Calculated properties

DFT-PBEsol run on BaPdZnAl (R3m, #160) finished: E_form = -0.47 eV per atom
DFT-PBEsol run on Ca4Mg6Zn3In (P1) finished: E_form = -0.19 eV per atom
DFT-HSE06 run on La2Lu4IrTe2 (Amm2, #38) finished: E_form = -0.84 eV per atom
DFT-PBEsol run on Mg2Hg2Zn3S7 (Cm, #8) finished: E_form = -0.79 eV per atom
PET-OMAD-S (machine-learned potential) run on In5AlAs2P2Sb2 (Pm) finished: E_form = -0.16 eV per atom
DFT (LDA) run on Ba2Mg6Si3 (P-62m, #189) (remark: doubtful: it includes the strain energy of another functional's geometry) finished: E_form = -0.25 eV per atom
PET-OMat-S (machine-learned potential) run on ordered Zr0.25Ti0.75CoGe (Cm, #8) finished: E_form = -0.58 eV per atom
DFT-PBEsol run on Li2RaGeSe4 (I-42m, #121) finished: E_form = -1.12 eV per atom
MACE-MPA-0 (machine-learned potential) run on Ta2Co6B (Fm-3m, #225) finished: E_form = -0.32 eV per atom
DFT-HSE06 run on Zr2Ni3CuGa2 (P3m1, #156) (remark: doubtful: it includes the strain energy of another functional's geometry) finished: E_form = -0.56 eV per atom
PET-MAD-S 1.6+D3(BJ) (machine-learned potential) run on Ga2Se5 (C2/m, #12) finished: E_form = -0.47 eV per atom
MS-PBEl run on Ga6AlBN4As4 (P1, #1) (remark: doubtful: it includes the strain energy of another functional's geometry) finished: E_form = -0.10 eV per atom
DFT-HSE06 run on Zr4Pt2NiPd (Pm, #6) finished: E_form = -0.94 eV per atom
optPBE-vdW run on BaCa2MgSi2O8 (P-3, #147) finished: E_form = -3.24 eV per atom
r2SCAN+D3(BJ) run on BiSb3SeTe5 (Cm, #8) finished: E_form = -0.19 eV per atom
MACE-MPA-0 (machine-learned potential) run on NbRu3Co2Al4 (P4mm, #99) finished: E_form = -0.56 eV per atom
BLYP run on Sc4AgZn (P4/mmm, #123) (remark: doubtful: it includes the strain energy of another functional's geometry) finished: E_form = -0.19 eV per atom
r2SCAN+D3(BJ) run on InAlS3 (C2/m), sheet, 1 layer finished: E_form = -0.95 eV per atom
PET-OMat-S (machine-learned potential) run on Cs2ZnSnTe3Se (Cm) finished: E_form = -0.70 eV per atom
PET-OMAD-S (machine-learned potential) run on V5Ge (Cmmm, #65) finished: E_form = -0.21 eV per atom
r2SCAN+SOC run on Sr2AsCl (R-3m) (remark: doubtful: it includes the strain energy of another functional's geometry) finished: E_form = -1.97 eV per atom
DFT-r2SCAN run on Zn2GaPN4 (Pmn21) finished: E_form = -0.58 eV per atom
DFT-HSE06 run on RuPt (R-3m) (remark: doubtful: it includes the strain energy of another functional's geometry) finished: E_form = -0.01 eV per atom
DFT-r2SCAN run on ordered Zn1.5Cd0.5GePbAs4 (C2, #5) finished: E_form = -0.15 eV per atom